Relaxed structures from a DFT study of these cases:
- a Ge dangling bond (backed by three Ge) with added OH near the interface of GeO2 on Ge(001)
- a Ge dangling bond (backed by three Ge) near the interface of GeO2 on Ge(001)

They can include metastable forms and reference structures, such as a clean host or a free molecule. Learned potentials proposed many of the starting structures, and made any amorphous part.

A periodic cell (Ge124H6O64), relaxed in HSE06:
194
Lattice="11.3532 0 0 0 11.3532 0 0.4811 -0.3806 28.5721" pbc="T T T"
O 8.166 1.971 -0.002
O 4.948 4.954 0.139
O 5.82 0.453 0.623
O 3.143 2.87 0.837
O 8.568 8.247 0.814
H 11.14 5.417 1.009
Ge 7.2 1.319 1.33
Ge 1.947 7.392 1.33
Ge 9.742 9.49 1.335
Ge 1.948 1.695 1.432
Ge 4.269 4.064 1.51
Ge 10.171 4.362 1.546
Ge 3.806 9.109 1.535
Ge 7.434 7.125 1.649
Ge 0.153 8.403 2.689
Ge 3.033 11.211 2.675
Ge 8.595 11.188 2.691
Ge 0.167 2.76 2.776
Ge 5.904 2.789 2.803
Ge 2.925 5.627 2.783
Ge 5.731 8.355 2.886
Ge 8.72 5.605 3.025
Ge 4.474 1.267 4.145
Ge 10.07 1.262 4.106
Ge 1.523 9.886 4.142
Ge 1.537 4.193 4.221
Ge 7.177 9.859 4.201
Ge 7.246 4.161 4.306
Ge 4.383 6.908 4.299
Ge 10.189 7.044 4.286
Ge 3.015 2.722 5.542
Ge 8.699 2.69 5.603
Ge 2.949 8.43 5.588
Ge 8.662 8.455 5.592
Ge 0.115 11.252 5.598
Ge 5.806 5.535 5.716
Ge 0.184 5.585 5.699
Ge 5.834 11.267 5.66
Ge 1.566 1.331 6.976
Ge 10.089 4.136 7.04
Ge 7.259 7.019 7.02
Ge 4.391 9.827 7.022
Ge 7.275 1.312 7.061
Ge 4.388 4.098 7.074
Ge 1.595 7.008 7.079
Ge 10.063 9.846 7.051
Ge 2.97 -0.091 8.405
Ge 0.174 2.73 8.441
Ge 8.66 5.58 8.419
Ge 5.832 8.418 8.442
Ge 8.671 -0.1 8.494
Ge 5.84 2.712 8.471
Ge 3.001 5.564 8.483
Ge 11.489 8.411 8.456
Ge 7.256 4.175 9.845
Ge 1.582 9.834 9.836
Ge 4.387 1.297 9.853
Ge 10.12 1.319 9.882
Ge 1.571 4.138 9.893
Ge 4.443 6.987 9.879
Ge 10.066 6.978 9.866
Ge 7.234 9.828 9.895
Ge 8.7 2.787 11.244
Ge 0.189 -0.127 11.275
Ge 5.771 -0.119 11.282
Ge 3.01 2.719 11.306
Ge 5.841 5.551 11.293
Ge 11.487 5.564 11.279
Ge 3.015 8.436 11.256
Ge 8.657 8.394 11.301
Ge 7.199 1.391 12.567
Ge 1.586 7.005 12.629
Ge 1.618 1.253 12.716
Ge 4.419 4.154 12.736
Ge 10.099 4.156 12.739
Ge 7.229 6.969 12.723
Ge 10.126 9.811 12.684
Ge 4.378 9.831 12.765
Ge 8.622 -0.033 13.885
Ge 5.853 2.72 14.133
Ge 11.562 2.681 14.08
Ge 2.961 5.605 14.081
Ge 5.778 8.366 14.142
Ge 11.587 8.383 14.114
Ge 8.674 5.596 14.15
Ge 2.987 -0.121 14.265
Ge 7.314 9.857 15.306
Ge 10.055 1.249 15.373
Ge 1.625 4.112 15.483
Ge 10.183 6.957 15.538
Ge 4.521 1.261 15.633
Ge 7.262 4.158 15.559
Ge 4.273 7.021 15.613
Ge 1.559 9.766 15.717
Ge 9.175 8.935 16.549
Ge 10.891 10.757 16.703
Ge 8.944 2.881 16.799
Ge 6.027 -0.222 16.889
Ge 3.34 3.028 16.896
Ge 11.35 5.262 16.874
Ge 5.641 5.452 16.865
O 10.1 4.095 17.303
Ge 2.961 8.401 17.277
O 4.494 4.244 17.488
H 6.919 0.635 17.788
H 0.595 5.651 18.205
O 6.393 6.419 18.154
O 8.446 8.79 18.164
O 10.816 0.121 18.334
O 8.461 2.169 18.35
O 2.554 2.442 18.365
Ge 4.715 9.727 18.385
O 2.108 7.424 18.561
O 3.994 11.076 19.266
O 10.703 7.465 19.363
O 6.744 3.909 19.574
O 5.542 8.731 19.599
Ge 6.37 7.203 19.717
Ge 9.218 8.365 19.663
O 1.113 9.706 19.672
Ge 8.244 3.029 19.845
Ge 0.985 7.975 19.796
Ge 11.089 10.761 19.891
Ge 2.619 2.943 20.031
O 9.629 4.016 20.197
O 3.85 4.147 20.268
O 1.113 3.72 20.395
O 7.969 7.435 20.422
O 9.731 9.82 20.492
Ge 5.499 4.413 20.71
Ge 3.999 0.233 20.919
O 11.532 0.685 20.946
O 5.616 6.14 20.89
O 2.886 1.559 21.049
O 8.031 1.944 21.189
Ge 10.983 3.878 21.283
O 5.607 0.734 21.357
O 1.295 7.553 21.46
O 3.545 10.231 21.903
Ge 6.568 1.947 22.148
O 10.981 5.385 22.109
O 5.873 3.553 22.182
O 10.722 2.715 22.542
Ge 11.275 1.072 22.622
O 5.697 8.405 22.622
Ge 0.485 6.716 22.774
O 10.11 -0.028 23.24
Ge 4.456 9.518 23.198
O 1.328 0.987 23.65
O 3.39 2.896 23.623
O 10.494 7.529 23.587
O 7.723 6.443 23.722
O 6.945 1.582 23.791
Ge 6.143 7.203 23.837
O 1.753 6.285 23.902
H 3.924 3.575 24.047
O 4.699 6.18 24.054
O 3.265 8.661 24.142
O 5.063 10.843 24.148
Ge 2.1 2.242 24.581
Ge 9.278 6.722 24.581
Ge 3.208 6.982 24.593
O 7.95 10.425 24.588
Ge 6.573 0.139 24.694
Ge 9.547 -0.24 24.884
O 0.952 3.51 24.894
O 10.035 5.237 25.114
O 6.094 8.275 25.225
O 10.526 9.867 25.593
H 9.529 1.039 25.694
O 2.788 1.512 26.001
Ge 11.219 4.295 25.985
O 8.838 7.684 25.973
O 6.398 0.639 26.35
O 3.064 6.823 26.338
Ge 7.218 8.047 26.533
O 1.742 10.157 26.575
O 10.364 3.015 26.823
Ge 11.529 9.476 26.93
O 11.775 7.754 26.976
Ge 2.663 0.181 27.094
O 0.862 5.113 27.178
O 6.577 6.553 27.156
Ge 1.694 6.64 27.447
O 7.173 9.552 27.401
O 4.204 10.855 27.511
Ge 5.96 10.837 27.592
O 8.055 4.244 27.75
H 4.292 8.478 27.786
Ge 9.349 3.177 28.251
Ge 6.949 5.424 28.427
O 1.766 0.724 28.492
O 4.97 8.622 28.456
O 10.822 9.938 28.463
